First-principles data

Cd2Zn2S3Te (P3m1) was studied in DFT (PBEsol) (remark: without LO-TO splitting), where its top zone-centre optical mode equals 321 1/cm.
Ag2CuSn (P21/m) was studied in SevenNet-0 (machine-learned potential) (remark: without LO-TO splitting), where its top zone-centre optical mode equals 165 1/cm.
PdAuSn8 (C222) was studied in PET-OMAD-S (machine-learned potential) (remark: without LO-TO splitting), where its top zone-centre optical mode equals 157 1/cm.
Within PET-OMAD-S+D3(BJ) (machine-learned potential), ordered In0.5Ga0.5S0.5Se0.5 (R3m) (remark: without LO-TO splitting) is found to have a top zone-centre optical mode of 301 1/cm.